Simulation summary

Ta2WCN2 [#156], neutral tantalum-on-tungsten antisite (Ta_W), 24-atom simulation cell
functional: HISS
mean density of states in a window of roughly ±0.4 eV centred on E_F: 0.154 states/eV per atom

Au8Al [C2/m], neutral Au vacancy (site 1 of 3), 27-atom cell
functional: DFT-PBEsol
mean density of states in a window of roughly ±0.4 eV centred on E_F: 0.321 states/eV per atom

Pd2Sn4Sb [#166]
functional: r²SCAN+rVV10
mean density of states in a window of roughly ±0.4 eV centred on E_F: 0.445 states/eV per atom

Mg15Y [P-6m2], In substituting for Mg (site 5 of 5), 1 in 30
functional: MS-PBEl
mean density of states in a window of roughly ±0.4 eV centred on E_F: 0.461 states/eV per atom

HfRh2Ga [#139], neutral vacant hafnium site (Va_Hf), 32-atom simulation cell
functional: DFT (LDA)
mean density of states in a window of roughly ±0.4 eV centred on E_F: 0.365 states/eV per atom

HfZn3Al2Ga [#12]
functional: DFT-HSE06
mean density of states in a window of roughly ±0.4 eV centred on E_F: 0.240 states/eV per atom
Voigt–Reuss–Hill shear modulus: 54.50 GPa
VRH Young's modulus: 134.1 GPa
maximum phonon frequency at Γ (simulation cell): 357.7 cm^-1
excess enthalpy over a mechanical mixture of R-3m HfZn3Ga3 and R-3m HfZn3Al3: -4.084 meV/atom
Poisson's ratio (Voigt–Reuss–Hill average): 0.230

Ti4RuNi3Si4 [#6], neutral silicon-on-titanium antisite (Si_Ti) (site 2 of 4), 24-atom simulation cell
functional: DFT-PBEsol
mean density of states in a window of roughly ±0.4 eV centred on E_F: 0.637 states/eV per atom

Rh4CuZnGa2 [#123], platinum replacing copper (Pt_Cu), 1/4 substitution
functional: DFT-HSE06
mean density of states in a window of roughly ±0.4 eV centred on E_F: 0.390 states/eV per atom

Ce4Rh12Si [#229], neutral silicon-on-rhodium antisite (Si_Rh) (12-fold site), 34-atom simulation cell
functional: DFT-HSE06
mean density of states in a window of roughly ±0.4 eV centred on E_F: 0.546 states/eV per atom

Ni3Cu4 [#139], neutral vacant copper site (Va_Cu) (site 2 of 2), 35-atom simulation cell
functional: DFT-PBEsol
mean density of states in a window of roughly ±0.4 eV centred on E_F: 1.021 states/eV per atom
maximum local spin moment: 0.428 Bohr magnetons

CrPt2Al4 [C2/m], Ga substituting for Al (11-fold site), 1 in 24
functional: HSE12
mean density of states in a window of roughly ±0.4 eV centred on E_F: 0.142 states/eV per atom
total magnetization of the cell: 0.016 Bohr magnetons
maximum local spin moment: 3.640 Bohr magnetons

Sr2Ni6Sn [#12]
functional: optB86b-vdW
mean density of states in a window of roughly ±0.4 eV centred on E_F: 1.174 states/eV per atom